Compound & Space group & Case & experiment & Functional & Bulk modulus [GPa] \\
\hline
ordered Ga$_{0.5}$Al$_{1.5}$O$_{3}$ & R$\bar{3}$, #148 & - & - & SevenNet-l3i5 (machine-learned potential) & 177 \\
ZrSiO$_{4}$ & F$\bar{4}$3m, #216 & - & ZrSiO4 (zircon, I41/amd): bulk modulus = 227 GPa (single crystal, 298 K, assumed K' of 6.5; data considered anomalous, high-pressure X-ray diffraction) & rigid-ion Morse (force field) & 106 \\
Mn3PdFe3 & R3 & - & - & PET-OMat-S (machine-learned potential) & 109 \\
ScZr3Al12 & P4mm & - & - & MACE-MPA-0 (machine-learned potential) & 106 \\
Zn$_{2}$HgSeTe$_{2}$ & I$\bar{4}$m2, #119 & on the lattice of Cd2HgSeTe2 & - & DFT (PBEsol) & 24 \\
Zr$_{3}$Sn$_{3}$N$_{8}$ & Imm2, #44 & - & - & DFT (PBE) & 176 \\
In$_{3}$P$_{2}$As & I$\bar{4}$m2, #119 & - & - & DFT (PBE) & 55 \\
ThZr$_{2}$O$_{6}$ & C2/m, #12 & - & - & MACE-MPA-0 (machine-learned potential) & 129 \\
CdSiS$_{2}$ & P$\bar{6}$m2, #187 & - & - & DFT-LDA & 65 \\
Ti$_{3}$HfCAs$_{3}$ & R3m, #160 & - & - & PET-MAD-S 1.6 (machine-learned potential) & 145 \\
ordered AlAs$_{0.5}$Sb$_{0.5}$ & R3m, #160 & - & - & revPBE+D3(BJ) & 65 \\
YSc2InN4 & I4/mmm & - & - & SevenNet-l3i5 (machine-learned potential) & 176 \\